r2SCAN run on Co13La6Sn in I4/mcm finished: electrons per atom (filled shells, Sn 5s) = 1.3, band centre from the Fermi level (filled shells, Sn 5s) = -7.15 eV, electrons per atom (filled shells, Sn 5p) = 3.0, band centre from the Fermi level (filled shells, Sn 5p) = -1.72 eV